First-principles data

r2SCAN run on CsSrBiBr6 (cesium strontium bismuth bromide) [P312, #149], under biaxial strain of +0.8% in the (11-20) plane finished: lowest optical-branch frequency at the BZ center (negative for an imaginary mode) = 15.10 1/cm, mean electronic dielectric constant ε_∞ = 2.874, polarization-averaged long-wavelength refractive index = 1.695
AM05 run on BaSrAu2 [P4/mmm] (remark: doubtful) finished: ⟨v_F⟩ = 4.638 10⁵ m/s
PBEsol run on Br3 H2 I1 K2 [P3m1, #156] finished: mean electronic dielectric constant ε_∞ = 2.516, polarization-averaged long-wavelength refractive index = 1.586, optical birefringence (extraordinary minus ordinary) = 0.290
PBEsol run on Nb6C2ON3 [Cm], -1.2% biaxial strain in the (001) plane finished: N(E) within ~0.4 eV of E_F = 0.155 states/eV per atom, strain energy per atom = 5.832 meV per atom, ⟨σ_∥⟩ (tension positive) = -6.984 GPa
LDA run on Hf-Sc-Zn compound Hf3Sc2Zn [P4/mmm, #123] finished: mean atomic volume = 19.7 Å³ per atom
OFR2 run on Hf-Zr-Rh-Cu compound Hf5ZrRh4Cu2 [I4/mmm, #139] finished: calculated bandgap energy = 0.00 eV
HSE06 run on NaLi2BiBr6 (sodium lithium bismuth bromide) [R-3, #148], under biaxial strain of +1.5% in the (0001) plane finished: calculated bandgap energy = 4.20 eV
r2SCAN run on Mg2IrSi2 [P4/mbm] finished: mean atomic volume = 16.1 Å³ per atom
mBEEF run on Ag2 Au1 Se4 Ti1 Tl1 [P-42m, #111], at the lattice parameters of Ag2AuTlTiS4 finished: calculated bandgap energy = 1.26 eV
optB86b-vdW run on Ru-Au compound RuAu3 [Cmmm, #65] finished: N(E) within ~0.2 eV of E_F = 0.751 states/eV per atom, ⟨v_F⟩ = 3.720 10⁵ m/s
LDA run on NiSc2O (nickel scandium oxide) [R3m, #160] (remark: doubtful: it includes the strain energy of another functional's geometry) finished: E_f = -1.71 eV atom⁻¹
MS0 run on Cl2 P1 Zn2 [C2/m, #12] (remark: doubtful: the cell isn't fully relaxed) finished: mean atomic volume = 21.0 Å³ per atom
MACE-MPA-0 (machine-learned potential) run on Mo-W-Pt compound Mo3W3Pt2 [C2, #5] finished: incompressibility = 238 GPa
PBEsol run on TiPt2Ni [I-4m2] finished: electrical resistivity at 300 K = 23.4 μΩ cm
PET-MAD-S 1.6 (machine-learned potential) run on C1 N3 Nb1 Zr3 [Amm2, #38] finished: incompressibility = 221 GPa
PBEsol run on Fe2CoPd2Ni [P4mm] finished: isotropic aggregate V_S = 3.066 km s⁻¹, Debye characteristic temperature from elastic data = 442.1 K